Computed values

GaAl3As3Sb (R3m)
functional: DFT (PBEsol)
volume: 24 Å³ per atom

BaCaPtAl (R3m)
functional: r2SCAN meta-GGA
formation energy: -0.7 eV per atom

delta-AuSn (P63/mmc)
functional: PET-OMat-S (machine-learned potential)
lowest optical phonon at the zone centre (negative if imaginary): 43.26 cm⁻¹

CuAu (Pmma)
functional: r2SCAN meta-GGA
remark: without LO-TO splitting
highest zone-center phonon: 195 cm⁻¹

Rb2TlSbO4 (Imm2)
functional: MACE-MPA-0 (machine-learned potential)
formation energy: -1.5 eV per atom

CsIF6 (R-3m)
functional: HSE06 hybrid DFT
bulk modulus: 7 GPa

TaNb2N5 (Cmc21)
functional: r2SCAN meta-GGA
volume: 13 Å³ per atom

HfAuCu4 (F-43m), at 8 GPa
functional: DFT (PBEsol)
density of states within about 0.2 eV of the Fermi level: 0.524 states/eV per atom